BiGaTeO6 (P312) was studied in GGA-PBEsol, where its elastic constant C13 equals 94.65 GPa, its elastic constant C33 equals 176.9 GPa, its elastic constant C44 equals 72.24 GPa, its Poisson's ratio (Hill average) equals 0.305, its longitudinal speed of sound in a polycrystal equals 5.648 km/s and its transverse speed of sound in a polycrystal equals 2.992 km/s.